{"compound": "reaction 1/2 [RhCl(PF3)2]2(g) + 1/4 Si2H6(g) → Rh(s) + 2 PF3(g) + 1/2 SiCl2(g) + 3/4 H2(g)", "method": "ωB97M(2) with measured sublimation enthalpies", "remark": "the same calculation in ωB97M-V missed its lab check", "ΔH_298K for the reaction [eV]": 1.01}
{"compound": "COH(ads) → OH(ads) + C(ads) on Si-terminated TaSi₂(101̄2)", "method": "rev-vdW-DF2", "remark": "not checked against measurements; the surface itself rearranges", "reaction energy for separately adsorbed reactants and products [eV]": -0.97}
{"compound": "wurtzite AlN with La on 16.7% of the cation sites, with the dopants filling adjacent basal planes in turn", "system": "stress-free, Al40La8N48 cell, single domain", "method": "r2SCAN+rVV10", "remark": "this method missed its lab check", "effective piezoelectric coefficient d33,f of a clamped film along c [pm/V]": 4.73}
{"compound": "4H-SiC", "space_group": "P63mc", "system": "Bi on Si's site, on the 2b site with 4 C neighbours at a mean 1.89 Å", "method": "r2SCAN", "remark": "a lower state may be missing", "no. of unpaired electrons for defect charge +1": 0.0}
{"compound": "zinc blende aluminium phosphide", "system": "interstitial Si (Siᵢ)", "method": "HSE06", "remark": "a lower state may be missing; the guest may have taken a host atom's site; this method missed its lab check", "(4+/2+) level relative to the valence band maximum [eV]": 0.59, "(4+/2+) level's depth below the conduction band minimum [eV]": 1.69}
{"compound": "gas-phase reaction SeEt2 → SeEt + Et", "method": "PBE0-D3(BJ)", "interatomic distance from selenium to the carbon atom of the leaving ligand in the reactant [Å]": 1.952, "summed Wiberg-Mayer bond order to the departing ligand": 0.99, "relaxed force constant of the cleaved bond, before cleavage [N/m]": 246, "q_Bader(leaving ligand) in the reactant [e]": -0.07, "ΔE_elec for dissociation into unrelaxed fragments [kJ mol⁻¹]": 306}
{"compound": "the 180° domain wall on (110) in polar orthorhombic (Pca21) HfO2", "system": "with the tetragonal pattern kept and the polar layers shifted by half a cell", "method": "HSE06 on r2SCAN+rVV10 geometries", "remark": "not checked against measurements", "domain-wall energy [mJ/m²]": 381.4, "areal energy barrier for the whole domain wall to move by one step, oxygen not leaving its cation tetrahedron [mJ/m²]": 30.6}
{"compound": "SnNi₂Zr₂", "space_group": "P4/mbm", "method": "r2SCAN", "remark": "not checked against measurements; the lattice has imaginary phonons at 295 K in one or more functionals", "Zr s contribution to the projected density of states at the Fermi level [%]": 4, "Zr p contribution to the projected density of states at the Fermi level [%]": 2, "Zr d-state weight in the summed PDOS at EF [%]": 51, "Ni s contribution to the projected density of states at the Fermi level [%]": 3, "Ni p contribution to the projected density of states at the Fermi level [%]": 6, "Ni d-state weight in the summed PDOS at EF [%]": 25}
{"compound": "β-Si₃N₄(0001) surface terminated with 6.0 OH nm⁻² and 6.0 NH nm⁻²", "system": "reaction O-H* + Hf(OiPr)4 → O-Hf(OiPr)3* + iPrOH (Hf(OiPr)4 = tetraisopropoxohafnium), 1.50 nm² cell", "method": "r2SCAN+rVV10", "remark": "the slab has a lower form", "partial charge of the reacting H atom at the transition state from Bader analysis [e]": 0.65, "partial charge of the reacting Hf atom at the transition state from Bader analysis [e]": 2.67}
{"compound": "CCHCO(a) → CHC(a) + CO(a) on the iridium (211) surface", "method": "harmonic transition-state theory on rev-vdW-DF2", "remark": "this method missed its lab check on barriers", "decadic logarithm of the forward rate coefficient in s⁻¹ at 200 °C": 9.6, "decadic logarithm of the forward rate coefficient in s⁻¹ at 300 °C": 10.3, "decadic logarithm of the forward rate coefficient in s⁻¹ at 400 °C": 10.7, "lg(k_rev/s⁻¹) at 300 °C, site-normalised, unit coverages": -2.3}
{"compound": "amorphous In-Ga-Zn-O (In:Ga:Zn = 1:2:1)", "system": "O atom (bonded to 1 In and 2 Ga at 1.85 to 2.20 Å), defect-free, quenched sample 4", "method": "r2SCAN", "remark": "such values missed their lab check; a learned potential made the glass; the sign means little, as η is near 1", "C_Q(¹⁷O) [MHz]": 3.31, "ηQ": 0.98}
{"compound": "otherwise adsorbate-free Si₀.₇₅Ge₀.₂₅(001) 2×1 surface, epitaxially strained to Si (−1.0%)", "system": "reaction H* + H* → H2(g) (recombinative desorption) at neighbouring atoms of two dimers in one row (Si-H and Ge-H), 2.36 nm² cell", "method": "r2SCAN+rVV10", "remark": "one random arrangement of the alloy", "ΔZPE‡ [eV]": -0.12, "zero-point vibrational contribution to the energy of reaction to the separated products [eV]": -0.15}
{"compound": "surface reaction WOBr₂_ads → WOBr_ads + Br_ads on single-crystal W(110)", "method": "r2SCAN+rVV10//rev-vdW-DF2", "remark": "this method puts whole depositions too far uphill", "reaction energy for separately adsorbed reactants and products [eV]": -1.06}
{"compound": "gaseous CHCCHCO", "system": "10 Pa in 100 Pa of N2", "method": "unimolecular rate theory on CCSD(T)//PBE0-D3(BJ)", "remark": "the same calculation in ωB97M-V missed its lab check on main-group rates; faster routes may be missing; the fastest channel needs a change of spin, so may be far slower", "log10 of an upper bound on the summed rates of all one-step unimolecular decomposition channels in s⁻¹ at 100 °C": -13.9, "log10 of an upper bound on the summed rates of all one-step unimolecular decomposition channels in s⁻¹ at 200 °C": -8.0, "log10 of an upper bound on the summed rates of all one-step unimolecular decomposition channels in s⁻¹ at 300 °C": -4.3, "log10 of an upper bound on the summed rates of all one-step unimolecular decomposition channels in s⁻¹ at 400 °C": -1.8, "T(k_tot,upper = 0.01 s⁻¹) for one-step unimolecular decomposition [°C]": 390}
{"compound": "SiH₂Cl₂ on clean Ti(0001)", "system": "coverage 0.84 per nm², reacted: split into SiH (on Ti), H (on Ti) and 2 × Cl (on Ti), 1 Si-H and 2 Si-Cl bonds opened", "method": "rev-vdW-DF2", "remark": "the same calculation in r2SCAN+rVV10 missed its lab check; the program warned about an electronic state", "adsorption energy of the reacted state relative to the gas-phase molecule (negative if exothermic) [eV]": -6.47}
{"compound": "Ti-substituted β-Ga₂O₃ (C2/m, Ti on Ga sites, Ti/(Ti+Ga) = 4.17 at.%, 1.6×10²¹ cm⁻³)", "system": "periodic array of neutral dopants, site beside 6 O, at the undoped r2SCAN lattice, site symmetry m, no spin-orbit coupling", "method": "TASK on r2SCAN geometries", "remark": "not checked against measurements; one dopant per cell can't show mixed charge states", "number of delocalized host-band carriers per dopant atom": 0.00}
{"compound": "gaseous MgF2", "system": "name: magnesium difluoride", "method": "binary-encounter-Bethe (BEB) theory on Hartree-Fock orbitals with an ωB97M-V threshold", "remark": "not checked against measurements; its ionization threshold is unsure; may be too high, from the shift of the highest orbital", "σ_max (total electron-impact ionization) [Å²]": 4.64, "electron impact energy at maximum σ_ion [eV]": 100}
{"compound": "CF2C(O)O adsorbed on Cu(111)", "method": "RPBE//rev-vdW-DF2", "remark": "the same calculation in rev-vdW-DF2 missed its lab check", "ΔE_form (ref. H₂O(g), CH₄(g), HF(g), H₂(g)) [eV]": 6.48}
{"compound": "Nb₂Se₃", "space_group": "P2₁/m", "system": "r2SCAN structure, axes b < a < c", "method": "PBEsol", "resistivity × mean free path (constant MFP, based on direction-averaged conductivity) [×10⁻¹⁶ Ω m²]": 37.6}
{"compound": "Pt(MeCp)Me3 adsorbed on bare C54-TiSi2(001)", "system": "coverage 0.64 per nm², intact", "method": "rev-vdW-DF2", "remark": "not checked against measurements; partly dissociated, with a bond stretched by over 18%; the thin slab distorts; the surface is metastable, as it has a lower form; at best metastable, as a reacted form is lower in r2SCAN+rVV10", "adsorbate binding energy Eb (more negative = stronger binding) [eV]": -2.94}
{"compound": "MeSH adsorbed on hydroxylated α-Al2O3(0001), with 15.3 bridging OH per nm²", "system": "coverage 0.73 per nm², intact", "method": "rev-vdW-DF2//r2SCAN+rVV10", "remark": "not checked against measurements", "adsorbate binding energy Eb (more negative = stronger binding) [eV]": -0.45}
{"compound": "the reaction MoH2Cp2(g) + 2/3 Si3H8(g) → MoSi2(s) + CpH(g) + 5/2 C2H2(g) + 19/6 H2(g)", "method": "CCSD(T) with measured sublimation enthalpies and rev-vdW-DF2's formation energy of the solid", "ΔH_298K for the reaction [eV]": 2.34}
{"compound": "reaction Ta(N(CH3)2)5(g) + 3/2 [Al(N(CH3)2)3]2(g) → Al3Ta(s) + 9/2 HN(CH3)2(g) + 19/2 CH3NCH2(g) + 5/2 H2(g)", "method": "r2SCAN+rVV10//rev-vdW-DF2", "remark": "this method missed its lab check, putting depositions too far uphill", "ΔEel for the reaction [eV]": 17.56, "Gibbs free energy of reaction at 200 °C and 1 bar partial pressure of each gas [eV]": 5.31, "Gibbs free energy of reaction at 300 °C and 1 bar partial pressure of each gas [eV]": 3.06, "Gibbs free energy of reaction at 400 °C and 1 bar partial pressure of each gas [eV]": 0.81}
{"compound": "Si-terminated bare CoSi₂(111) surface (outermost trilayer Si-Co-Si)", "system": "surface Co atom (bonded to 6 Si, and to C of the adsorbate; 0.5 Å below the adsorbate-free surface's top heavy atom) beside reacted CF2 (split into CF (on Co and Si) and F (on Si)), coverage 0.91 per nm²", "method": "PBEsol ΔSCF on r2SCAN+rVV10 geometries", "remark": "its lab check passed, but had no case like this; its calibration, in a metal, may not carry over; other products may be lower", "Co 2p3/2 XPS peak position on a Fermi-referenced binding-energy scale calibrated with one measured line [eV]": 778.32}
{"compound": "amorphous In-Ga-Zn-O (In:Ga:Zn = 3:2:1)", "system": "In atom (neighbours O at 2.06, 2.10, 2.11, 2.14 and 2.24 Å; nearest metal Ga at 2.98 Å; 6.04 Å from the defect) at an O vacancy holding one H (charge 0; as H on metal; the missing O was bonded to 2 In, 1 Ga and 1 Zn; nearest metals Ga at 1.9 Å, In at 2.4 Å, Zn at 2.5 Å, In at 2.6 Å and In at 3.6 Å)", "method": "LAK on r2SCAN geometries", "remark": "not checked against measurements; a learned potential made the glass; it may ionize in a larger cell; the isotropic part lacks core polarization; this form is never the stable one in HSE06", "isotropic hyperfine parameter a for In-115 [MHz]": 37.1, "principal ¹¹⁵In hyperfine coupling constant of least magnitude [MHz]": 36.3, "¹¹⁵In HFCC (intermediate-magnitude principal component) [MHz]": 36.4, "A_max(¹¹⁵In) (hyperfine principal value of largest magnitude) [MHz]": 38.7}
{"compound": "gaseous MoO(OOSi(OSiH3)3)(OH)Br2", "method": "ωB97X-D3(BJ)", "dipole moment [D]": 3.69}
{"compound": "outward diffusion of F at the Al/Ir-terminated IrAl(110) surface", "system": "2.0 F atoms/nm², from its most stable site 2.15 to 4.3 Å deep to that up to 2.15 Å deep", "method": "rev-vdW-DF2 + harmonic transition-state theory", "remark": "not checked against measurements; almost no barrier, so only a formal rate", "log₁₀ k (T = 200 °C, k in s⁻¹)": 12.6, "log₁₀ k (T = 300 °C, k in s⁻¹)": 12.6, "log₁₀ k (T = 400 °C, k in s⁻¹)": 12.7}
{"compound": "vapor-phase ligand metathesis of IrF₆ with SiCl₄ giving IrClF₅ and SiCl₃F", "method": "ωB97M-V//ωB97X-D3(BJ)", "remark": "not checked against measurements; strong spin-orbit coupling is left out", "ΔH of reaction at 298 K [kJ mol⁻¹]": -81.5, "free enthalpy of reaction ΔrG at 100 °C and 1 bar [kJ mol⁻¹]": -91.6, "free enthalpy of reaction ΔrG at 200 °C and 1 bar [kJ mol⁻¹]": -94.4, "free enthalpy of reaction ΔrG at 300 °C and 1 bar [kJ mol⁻¹]": -97.1, "free enthalpy of reaction ΔrG at 400 °C and 1 bar [kJ mol⁻¹]": -99.8}
{"compound": "HfO₂ in the orthorhombic Pbcn structure with 6.25% B on the cation sublattice and 1.56% charge-compensating vacancies on the O sublattice", "system": "stress-free, one quasi-random Hf30B2O63 cell", "method": "r2SCAN+rVV10", "effective coordination of B atoms": 3.0, "mean interatomic distance from B to its bonded neighbors [Å]": 1.405, "effective coordination of Hf atoms": 5.6, "mean interatomic distance from Hf to its bonded neighbors [Å]": 2.072, "effective coordination of O atoms": 2.7, "mean interatomic distance from O to its bonded neighbors [Å]": 2.004}
{"compound": "GaN (wurtzite), Zn content 16.7% and Si content 16.7% of cation sites", "system": "(0001) film at -2% biaxial strain, one quasi-random Ga32Zn8Si8N48 cell", "method": "r2SCAN", "remark": "not checked against measurements", "piezoelectrically stiffened longitudinal sound velocity along the c axis [km/s]": 8.58}
{"compound": "gaseous HfEtCl", "system": "name: chloro(ethyl)hafnium", "method": "PBE0-D3(BJ)//ωB97X-D3(BJ)", "remark": "not checked against measurements", "vertical photodetachment energy of the anion [eV]": 0.91}
{"compound": "pair of neutral Al and Ir atoms in vacuum", "system": "lowest electronic state found, head-on collision, by centre-of-mass energy", "method": "scalar-relativistic LDA", "remark": "not checked against measurements; lacks spin-orbit coupling, which matters here", "classical turning point at 1 eV [Å]": 1.642, "classical turning point at 3 eV [Å]": 1.584, "classical turning point at 10 eV [Å]": 1.448, "classical turning point at 30 eV [Å]": 1.260, "classical turning point at 100 eV [Å]": 1.018}